{"formula": "Mo (molybdenum)", "sg": "Im-3m, no. 229", "case": "Cl interstitial", "xc": "PBEsol + defect scattering theory", "dilute-limit defect resistivity per at.% [μΩ cm per at.%]": 11.4}
{"formula": "Mg/Mo co-substituted wurtzite AlN with cation-site fractions of 12.5% Mg and 4.17% Mo", "case": "no applied stress, one SQS realization with cell contents Al40Mg6Mo2N48", "xc": "DFT-LDA", "remark": "the same calculation in HSE06 missed its lab check", "calculated energy band gap (counting any defect levels) [eV]": 0.9}
{"formula": "reaction CHClBr2(g) → CHBr2(g) + Cl(g)", "xc": "CCSD(T)//ωB97X-D3(BJ)", "remark": "not checked against measurements", "BDE at 0 K [eV]": 3.15}
{"formula": "otherwise H-covered Ge(001)-2×1", "case": "reaction SiH2Cl* + H* → SiH2* + HCl(g) (elimination from an adsorbed fragment; the group's Cl leaves with the other site's H) at neighbouring atoms of two dimers in one row (Ge-SiH2Cl and Ge-H), 2.56 nm² cell", "xc": "HSE06-D3(BJ)//r2SCAN+rVV10", "remark": "not checked against measurements; the path's product lies well above the lowest", "reaction energy to the separated products [eV]": 2.91, "surface reaction energy excluding product desorption [eV]": 2.49, "desorption energy of the gas-phase product [eV]": 0.43}
{"formula": "BH3* on Rh(111) at an acac precoverage of 1.3 nm⁻²", "case": "1.57 nm² cell, acac: acetylacetonate", "xc": "optB88-vdW//rev-vdW-DF2", "remark": "the same calculation in rev-vdW-DF2 missed its lab check on clean surfaces", "adsorbate binding energy (negative = attractive) [eV]": -2.45}
{"formula": "the second transition state in the aqueous cleavage of the Ge-Si bond of Ge(OH)2F-SiH3 (a cluster model of SiGe) by HF2⁻", "case": "3 further explicit waters, etchant at 1 mol/L, associative path; at this point: Ge-F forms and H transfer", "xc": "B3LYP-D4/C-PCM", "Ge–Si distance to the leaving group [Å]": 2.383, "absolute value of the imaginary frequency [cm^-1]": 131, "forming Ge–F bond distance [Å]": 2.406, "bond angle between the attacking and departing groups [deg]": 77}
{"formula": "cleavage of hydrogen from surface-bound CH2CHCHC, with CHCHCHC and H both staying adsorbed, on NbSi2(10-12) terminated by silicon", "xc": "rev-vdW-DF2", "carbon-hydrogen distance in the activated complex (bond being broken) [Å]": 1.72, "rigid-slab imaginary frequency at the first-order saddle point, given as a positive number [cm^-1]": 992, "Bader charge on the adsorbate in the transition state (net) [e]": -2.61, "E_ZPE(TS) − E_ZPE(IS) [eV]": -0.16}
{"formula": "isolated neutral Al–Zn atom pair", "case": "lowest electronic state found, classical scattering, repulsive part of the potential, vs. center-of-mass energy", "xc": "scalar-relativistic ωB97M-V", "remark": "not checked against measurements", "cross section for momentum transfer at an energy of 100 eV [Å²]": 2.95, "cross section for momentum transfer at an energy of 300 eV [Å²]": 1.76, "cross section for momentum transfer at an energy of 1000 eV [Å²]": 0.863, "cross section for momentum transfer at an energy of 3000 eV [Å²]": 0.398}